{"formula": "a-InGaZnO4 model prepared by cooling at 3 K/ps", "case": "24 Ga atoms, quenched structure 1, no defects", "xc": "r²SCAN", "remark": "not checked against measurements; a learned potential made the glass", "standard deviation over atoms of the initial-state Ga 1s shift [eV]": 0.16, "lowest initial-state Ga 1s binding-energy shift (relative to their mean) [eV]": -0.33, "highest initial-state Ga 1s binding-energy shift (relative to their mean) [eV]": 0.32}
{"formula": "amorphous phase of In-Ga-Zn-O with 3:1:1 cation stoichiometry", "case": "14 Ga atoms, quenched structure 2, no defects", "xc": "r²SCAN", "remark": "not checked against measurements; a learned potential made the glass", "standard deviation over atoms of the initial-state Ga 1s shift [eV]": 0.14, "lowest initial-state Ga 1s binding-energy shift (relative to their mean) [eV]": -0.26, "highest initial-state Ga 1s binding-energy shift (relative to their mean) [eV]": 0.24}
{"formula": "a-Ga2O3", "case": "72 Ga atoms, quenched structure 1, no defects", "xc": "r²SCAN", "remark": "not checked against measurements; a learned potential made the glass", "standard deviation over atoms of the initial-state Ga 1s shift [eV]": 0.24, "lowest initial-state Ga 1s binding-energy shift (relative to their mean) [eV]": -0.54, "highest initial-state Ga 1s binding-energy shift (relative to their mean) [eV]": 0.67}
{"formula": "amorphous In-Ga-Zn oxide (In:Ga:Zn = 1:3:6)", "case": "21 Ga atoms, defect-free, quenched sample 4", "xc": "r²SCAN", "remark": "not checked against measurements; a learned potential made the glass", "standard deviation over atoms of the initial-state Ga 1s shift [eV]": 0.28, "lowest initial-state Ga 1s binding-energy shift (relative to their mean) [eV]": -0.45, "highest initial-state Ga 1s binding-energy shift (relative to their mean) [eV]": 0.56}
{"formula": "amorphous phase of In-Ga-Zn-O with 2:2:1 cation stoichiometry", "case": "28 Ga atoms, quenched structure 5, no defects", "xc": "r²SCAN", "remark": "not checked against measurements; a learned potential made the glass", "standard deviation over atoms of the initial-state Ga 1s shift [eV]": 0.25, "lowest initial-state Ga 1s binding-energy shift (relative to their mean) [eV]": -0.39, "highest initial-state Ga 1s binding-energy shift (relative to their mean) [eV]": 0.49}